oxygen interstitial near the heterointerface of an amorphous ZrO₂ film on amorphous Al₂O₃, 3.2 Å deep in the amorphous ZrO₂ measured from interface #2, number of bonds: 2 to O for charge +2 e, 3 to Zr for charge -2 e / HSE06 (remark: one site in one model; a metastable level; the defect moves or rebonds away from this site; its depth differs with its charge; this method missed its lab check; includes rebonding) / vertical defect level above the valence band edge of amorphous ZrO₂, charge state -1 to -2: 3.45 eV / E(q = -2, geometry of q = -1) − E(q = -2, relaxed geometry): 1.87 eV / vertical defect level above the valence band edge of amorphous ZrO₂, charge state -2 to -1: 0.08 eV / E(q = -1, geometry of q = -2) − E(q = -1, relaxed geometry): 1.50 eV / mass-weighted atomic displacement on charge capture or emission, ΔQ (-1/-2): 6.1 amu^½ Å